DFT results

1. diamond-cubic Ge [Fd-3m, no. 227], N_Ge–B_Ge complex, at the measured lattice, charge 0, atom: Ge with 1 N at 1.96 Å and 3 Ge at 2.47 to 2.52 Å, 2.0 Å from the defect: r2SCAN ΔSCF (remark: such values missed their lab check; one k-point can split like atoms by about 0.3 eV) core-level Ge 2p binding-energy shift (relative to the perfect crystal) 0.47 eV, initial-state part of the Ge 2p shift (relative to the perfect crystal) 0.33 eV, final-state (screening) part of the Ge 2p shift (relative to the perfect crystal) 0.14 eV